DFT (r2SCAN) run on HgN2 in C2/m finished: atomic volume = 24.9 A^3/atom
DFT-PBEsol run on LuAuSi in P63mc finished: formation energy from the elements = -0.82 eV/atom
optB88-vdW run on Rb2SeI4 in I4/mmm finished: atomic volume = 45.6 A^3/atom
DFT (r2SCAN) run on LuScB2O6 in R-3 finished: wavenumber of the lowest-lying optical phonon at the Brillouin zone centre (negative if imaginary) = 131.1 1/cm, mean high-frequency relative permittivity = 3.438, polarization-averaged long-wavelength refractive index = 1.854, optical anisotropy Δn (ne − no) = -0.084
spline MEAM (force field) run on open-framework Si (Si24) in Cmcm, +1.12% shear strain between [010] and [001] finished: energy relative to the unstrained structure = 0.270 meV per atom, shear stress = 0.365 GPa
PBEsol+D3(BJ) run on Ag2LiInBr2Cl4 in P1 (remark: doubtful: it includes the strain energy of another functional's geometry) finished: formation energy from the elements = -1.00 eV/atom
PET-MAD-S 1.6+D3(BJ) (machine-learned potential) run on Mg6S5 in C2/m finished: arithmetic mean of the Voigt and Reuss shear moduli = 48.65 GPa, Young's modulus (Voigt–Reuss–Hill average) = 119.9 GPa, polycrystalline Poisson's ratio ν (Hill average) = 0.232, longitudinal sound velocity vl (polycrystalline) = 7.401 km s⁻¹, transverse elastic wave velocity in the polycrystal = 4.372 km s⁻¹, Debye temperature derived from elastic moduli = 548.7 K
DFT-PBEsol run on SrNiGeN in P4/nmm finished: bulk resistivity at room temperature = 40.2 μΩ·cm
SevenNet-0 (machine-learned potential) run on HgZnCd2SSe3 in Cm finished: arithmetic mean of the Voigt and Reuss shear moduli = 14.00 GPa, Young's modulus (Voigt–Reuss–Hill average) = 38.24 GPa, highest zone-center phonon frequency of the computed cell = 255.8 1/cm, mixing enthalpy with respect to Cm HgZn3SSe3 and Cm HgCd3SSe3 = 2.008 meV per atom, polycrystalline Poisson's ratio ν (Hill average) = 0.366, longitudinal sound velocity vl (polycrystalline) = 3.397 km s⁻¹
DFT-PBEsol run on In4Ga2AlAsSb6 in Cm finished: atomic volume = 31.0 A^3/atom
MACE-MPA-0 (machine-learned potential) run on Ag2Ga3 in P-3m1 (remark: without LO-TO splitting) finished: highest-frequency Γ mode without LO–TO splitting = 153 1/cm
hybrid DFT (HSE06) run on In2Si2S3O3 in P1, -2% uniaxial strain along [001] finished: calculated minimum vertical band gap = 2.842 eV, energy relative to the unstrained structure = 2.065 meV per atom, tension-positive uniaxial stress = -1.969 GPa